First-principles data

Calculations on triclinic NiFe$_{2}$TaO$_{6}$ (nickel iron tantalum oxide) in P1 with r²SCAN+U yield a net magnetic moment μ of 0.70 μB per atom.